compound, space group, method, result
α-cristobalite GeO2, P41212, DFT-r2SCAN, electron density of states mass 0.45 m_e; effective density of conduction states at 300 K 7.6e+18 per cm³; distance to the next conduction band 2.89 eV; hole mass 3.8 m_e; hole density of states mass 3.2 m_e; effective density of valence states at 300 K 1.4e+20 per cm³
Sr2Rh3AgSn4, P-4m2, DFT-r2SCAN, unscreened plasma energy of free electrons 4.12 eV; least unscreened plasma energy over polarisations 2.81 eV; lowest plasmon 11.84 eV; plasmonic quality −ε1/ε2 at 633 nm 0.60; sunlight absorbed by an opaque piece 35 %; daylight through a 10 nm film 44 %